First-principles data

| Formula | Symmetry | System | Method | Remark | Result | lab value |
|---|---|---|---|---|---|---|
| CuAu-ordered GaP$_{0.5}$As$_{0.5}$ | - | +2% biaxial strain in the (001) plane | DFT (PBEsol) | - | volume 21.8 Å³/atom | - |
| Ba2YZrO6 | C2/m | - | MACE-MPA-0 (machine-learned potential) | - | volume 16.4 Å³/atom | - |
| Hg$_{2}$SiSe$_{4}$ | No. 121 | - | DFT (PBEsol) | - | elastic constant C33 42.96 GPa; elastic constant C44 21.39 GPa; Poisson's ratio (Hill average) 0.303; longitudinal speed of sound in a polycrystal 2.733 km/s; transverse speed of sound in a polycrystal 1.454 km/s; elastic Debye temperature 160.7 K | - |
| PbHgSe$_{2}$ | No. 62 | - | PET-OMAD-S (machine-learned potential) | - | elastic Debye temperature 140.1 K | - |
| gamma-TeO$_{2}$ | - | - | mBJ | - | onset of strong absorption (10 per μm) 4.404 eV; reflectance at 589 nm 11.67 %; refractive index at 589 nm 2.038; extinction coefficient at 589 nm 0.000; refractive index at 193 nm 2.215; extinction coefficient at 193 nm 0.964 | TeO2 (amorphous): refractive index = 2.239 (at 486.1 nm, ellipsometry) |
| Ba2MgZnN | P4/mmm | - | SevenNet-l3i5 (machine-learned potential) | - | formation energy -0.31 eV/atom | - |
| C$_{16}$H$_{10}$HgN$_{4}$S$_{4}$ | No. 5 | -2.4% biaxial strain in the (001) plane, other dimensions held | rVV10 | doubtful | hole mass (harmonic mean over directions) 6.935 m_e | - |
| ordered Mg$_{0.5}$Cd$_{0.5}$Sn$_{2}$O$_{3}$ | No. 6 | -1% biaxial strain in the (001) plane | r²SCAN+D3(BJ) | - | volume 17.2 Å³/atom | - |